| Crystal | Space group | Functional | g(E_F) [per eV per atom] |
|---|---|---|---|
| RuFeYGe2 | I-4m2, no. 119 | r2SCAN | 0.49 |
| Cu5Pt6Ge | Cmmm, no. 65 | r2SCAN | 0.36 |
| Mg3Au2In | P4/mmm | r2SCAN | 0.30 |
| AuPd6Mg2 | P42/mnm, no. 136 | r2SCAN | 0.43 |
| SrPd2Al3 | P6/mmm | r2SCAN | 0.42 |
| NbScH4 | P4/mmm, no. 123 | r2SCAN | 0.27 |
| MgSrSi2 | Pnma, no. 62 | r2SCAN | 0.13 |
| Zn4MoTi | F-43m, no. 216 | r2SCAN | 0.42 |
| Sn3ZnPt12 | P4/mmm, no. 123 | r2SCAN | 0.47 |
| Ga3ZnCu6 | P21/m, no. 11 | r2SCAN | 0.25 |
| Re3Ce2Si5 | P4/mnc, no. 128 | r2SCAN | 0.72 |
| Sn2La6ON | Fm-3m, no. 225 | r2SCAN+rVV10 | 0.77 |
| Pt2InSn2 | P63/mmc | r2SCAN | 0.34 |
| Co2CrTi3 | P4/mmm, no. 123 | r2SCAN | 0.61 |
| ZnPd2Mg5 | Pbam, no. 55 | r2SCAN | 0.30 |
| KAu3Sn3 | Pmmn | r2SCAN | 0.35 |